DFT results

NpCsGeI6 [C2, No. 5] | r2SCAN+rVV10 shifted to the HSE06 gap | refractive index n (λ → ∞): 2.00 | electronic part of the relative permittivity (εel): 3.99 | real refractive index (589 nm): 2.08 | zero-frequency electronic birefringence Δn(0): 0.060 | birefringence value (Δn) at λ = 589 nm: 0.083 | Vd: 16
CdK4Br6 [R-3c, No. 167] | r2SCAN+rVV10 shifted to the HSE06 gap | refractive index n (λ → ∞): 1.73 | electronic part of the relative permittivity (εel): 3.00 | real refractive index (589 nm): 1.77 | zero-frequency electronic birefringence Δn(0): 0.000 | birefringence value (Δn) at λ = 589 nm: 0.001 | Vd: 31
Ga2ZnSiAs4 [I-42m, No. 121] | r2SCAN shifted to the HSE06 gap | refractive index n (λ → ∞): 3.23 | electronic part of the relative permittivity (εel): 10.4 | real refractive index (589 nm): 3.75 | zero-frequency electronic birefringence Δn(0): 0.014 | birefringence value (Δn) at λ = 589 nm: 0.051 | threshold energy for direct absorption of 1 per micrometer: 1.78 eV
MgNb2O6 [Pbcn] | r2SCAN shifted to the HSE06 gap | refractive index n (λ → ∞): 2.14 | electronic part of the relative permittivity (εel): 4.59 | real refractive index (589 nm): 2.20 | zero-frequency electronic birefringence Δn(0): 0.104 | birefringence value (Δn) at λ = 589 nm: 0.113 | Vd: 29
CdNa2Si2O6 [Pmn21, No. 31] | r2SCAN shifted to the HSE06 gap | refractive index n (λ → ∞): 1.63 | electronic part of the relative permittivity (εel): 2.66 | real refractive index (589 nm): 1.65 | zero-frequency electronic birefringence Δn(0): 0.012 | birefringence value (Δn) at λ = 589 nm: 0.012 | Vd: 56
ScCuSe2 [P3m1, No. 156] | r2SCAN shifted to the HSE06 gap | refractive index n (λ → ∞): 3.00 | electronic part of the relative permittivity (εel): 9.02 | real refractive index (589 nm): 3.65 | zero-frequency electronic birefringence Δn(0): 0.011 | birefringence value (Δn) at λ = 589 nm: 0.046 | threshold energy for direct absorption of 1 per micrometer: 2.25 eV
Ga4CdAs4Se [R3m, No. 160] | r2SCAN shifted to the HSE06 gap | refractive index n (λ → ∞): 3.17 | electronic part of the relative permittivity (εel): 10.0 | real refractive index (589 nm): 3.61 | zero-frequency electronic birefringence Δn(0): 0.011 | birefringence value (Δn) at λ = 589 nm: 0.007 | threshold energy for direct absorption of 1 per micrometer: 1.23 eV
Ag2KRb3Sb2 [Pm, No. 6] | r2SCAN+rVV10 shifted to the HSE06 gap | refractive index n (λ → ∞): 2.60 | electronic part of the relative permittivity (εel): 6.74 | real refractive index (589 nm): 3.29 | zero-frequency electronic birefringence Δn(0): 0.437 | birefringence value (Δn) at λ = 589 nm: 0.802 | threshold energy for direct absorption of 1 per micrometer: 2.24 eV
CeCrB2O6 [R-3, No. 148] | r2SCAN+U shifted to the HSE06 gap | refractive index n (λ → ∞): 1.84 | electronic part of the relative permittivity (εel): 3.40 | real refractive index (589 nm): 1.87 | zero-frequency electronic birefringence Δn(0): 0.071 | birefringence value (Δn) at λ = 589 nm: 0.075 | Vd: 47
Y2OS2 [P21/c, No. 14] | r2SCAN shifted to the HSE06 gap | refractive index n (λ → ∞): 2.35 | electronic part of the relative permittivity (εel): 5.52 | real refractive index (589 nm): 2.45 | zero-frequency electronic birefringence Δn(0): 0.063 | birefringence value (Δn) at λ = 589 nm: 0.073 | Vd: 19
Ti2Mn2O7 [C2/m, No. 12] | r2SCAN+U shifted to the HSE06 gap | refractive index n (λ → ∞): 2.23 | electronic part of the relative permittivity (εel): 4.96 | real refractive index (589 nm): 3.12 | zero-frequency electronic birefringence Δn(0): 0.447 | birefringence value (Δn) at λ = 589 nm: 2.259 | threshold energy for direct absorption of 1 per micrometer: 2.09 eV
orthorhombic gadolinium molybdate | r2SCAN shifted to the HSE06 gap | refractive index n (λ → ∞): 1.92 | electronic part of the relative permittivity (εel): 3.69 | real refractive index (589 nm): 1.97 | zero-frequency electronic birefringence Δn(0): 0.034 | birefringence value (Δn) at λ = 589 nm: 0.038 | Vd: 29; vs experiment: refractive index 1.8146 (orthorhombic, single crystal, at 1064.2 nm, middle principal value)
PuNaRbCl6 [P-31c, No. 163] | r2SCAN+rVV10 shifted to the HSE06 gap | refractive index n (λ → ∞): 1.65 | electronic part of the relative permittivity (εel): 2.72 | real refractive index (589 nm): 1.68 | zero-frequency electronic birefringence Δn(0): 0.035 | birefringence value (Δn) at λ = 589 nm: 0.044 | Vd: 26
PbTaF7 [P21/m] | r2SCAN shifted to the HSE06 gap | refractive index n (λ → ∞): 1.69 | electronic part of the relative permittivity (εel): 2.84 | real refractive index (589 nm): 1.70 | zero-frequency electronic birefringence Δn(0): 0.013 | birefringence value (Δn) at λ = 589 nm: 0.014 | Vd: 54
TcTlLiF6 [P-31c, No. 163] | r2SCAN shifted to the HSE06 gap | refractive index n (λ → ∞): 1.61 | electronic part of the relative permittivity (εel): 2.58 | real refractive index (589 nm): 1.63 | zero-frequency electronic birefringence Δn(0): 0.005 | birefringence value (Δn) at λ = 589 nm: 0.006 | Vd: 40
Na2LuCO7P [P21/m, No. 11] | r2SCAN shifted to the HSE06 gap | refractive index n (λ → ∞): 1.57 | electronic part of the relative permittivity (εel): 2.47 | real refractive index (589 nm): 1.58 | zero-frequency electronic birefringence Δn(0): 0.080 | birefringence value (Δn) at λ = 589 nm: 0.084 | Vd: 67
CaMg(AsO4)F [C2/c] | r2SCAN shifted to the HSE06 gap | refractive index n (λ → ∞): 1.67 | electronic part of the relative permittivity (εel): 2.78 | real refractive index (589 nm): 1.68 | zero-frequency electronic birefringence Δn(0): 0.032 | birefringence value (Δn) at λ = 589 nm: 0.034 | Vd: 63; vs experiment: refractive index 1.66 (tilasite, single crystal, at 589 nm, single listed index)
Sr4SbBr5 [Immm] | r2SCAN+rVV10 shifted to the HSE06 gap | refractive index n (λ → ∞): 2.03 | electronic part of the relative permittivity (εel): 4.12 | real refractive index (589 nm): 2.31 | zero-frequency electronic birefringence Δn(0): 0.068 | birefringence value (Δn) at λ = 589 nm: 0.492 | threshold energy for direct absorption of 1 per micrometer: 2.10 eV
Mg9CuO10 [C2/m, No. 12] | r2SCAN shifted to the HSE06 gap | refractive index n (λ → ∞): 1.70 | electronic part of the relative permittivity (εel): 2.89 | real refractive index (589 nm): 1.72 | zero-frequency electronic birefringence Δn(0): 0.032 | birefringence value (Δn) at λ = 589 nm: 0.037 | Vd: 49
CdMgPo2 [R3m, No. 160] | r2SCAN+rVV10 shifted to the HSE06 gap | refractive index n (λ → ∞): 2.84 | electronic part of the relative permittivity (εel): 8.05 | real refractive index (589 nm): 3.08 | zero-frequency electronic birefringence Δn(0): 0.042 | birefringence value (Δn) at λ = 589 nm: 0.013 | threshold energy for direct absorption of 1 per micrometer: 0.95 eV
V2O3 [C2/c] | r2SCAN+U shifted to the HSE06 gap | refractive index n (λ → ∞): 2.45 | electronic part of the relative permittivity (εel): 5.98 | real refractive index (589 nm): 2.82 | zero-frequency electronic birefringence Δn(0): 0.303 | birefringence value (Δn) at λ = 589 nm: 0.792 | threshold energy for direct absorption of 1 per micrometer: 2.21 eV
CdHgO2 [R-3m, No. 166] | r2SCAN shifted to the HSE06 gap | refractive index n (λ → ∞): 2.19 | electronic part of the relative permittivity (εel): 4.80 | real refractive index (589 nm): 2.30 | zero-frequency electronic birefringence Δn(0): 0.347 | birefringence value (Δn) at λ = 589 nm: 0.370 | threshold energy for direct absorption of 1 per micrometer: 2.92 eV
RuInCu2O6 [P-1, No. 2] | r2SCAN shifted to the HSE06 gap | refractive index n (λ → ∞): 2.71 | electronic part of the relative permittivity (εel): 7.34 | real refractive index (589 nm): 3.15 | zero-frequency electronic birefringence Δn(0): 0.204 | birefringence value (Δn) at λ = 589 nm: 0.363 | threshold energy for direct absorption of 1 per micrometer: 2.25 eV
TlSbSeS [P-1, No. 2] | r2SCAN+rVV10 shifted to the HSE06 gap | refractive index n (λ → ∞): 3.27 | electronic part of the relative permittivity (εel): 10.7 | real refractive index (589 nm): 4.06 | zero-frequency electronic birefringence Δn(0): 0.687 | birefringence value (Δn) at λ = 589 nm: 1.305 | threshold energy for direct absorption of 1 per micrometer: 1.65 eV